When one NO molecule in TiSi2O6 in the amorphous state (at one cell's bottleneck, in a ring of 3 Ti, 4 Si and 7 O atoms, centred 2.12 Å from the nearest atom of the undisturbed glass, closest contact O to O 2.47 Å) is calculated with transition-state theory on r2SCAN+rVV10 (remark: not checked against measurements; a learned potential made the glass; the search can miss sites where the gas takes an electron or reacts; the top is approximate, as no saddle converged; uncertain by an order of magnitude or more; a real film may be far more permeable), the log₁₀ gas permeability in mol·m/(m²·s·Pa), that cell, dilute limit, 200 °C is -24.0, the log₁₀ gas permeability in mol·m/(m²·s·Pa), that cell, dilute limit, 400 °C is -21.3 and the log₁₀ gas permeability in mol·m/(m²·s·Pa), that cell, dilute limit, 900 °C is -18.5.